Crystal, Symmetry, System, Theory, Remark, Result
Mg2ScPd2, "P-3m1, trigonal", "copper on the magnesium site (CuMg), site fraction 1/12", r²SCAN+SOC, doubtful: it includes the strain energy of another functional's geometry, substitution energy E_sub 0.9 eV
Hf3Pd4Ge2Si2, "C2/m, monoclinic", "neutral palladium vacancy (VPd), 33-atom supercell, elemental reference states", hybrid DFT (HSE06), doubtful: it includes the strain energy of another functional's geometry, E_form 2.3 eV